Computed values

trigonal GaIO6Pb (space group P312, trigonal) by HSE06 → cell volume per atom 13.9 Å3/atom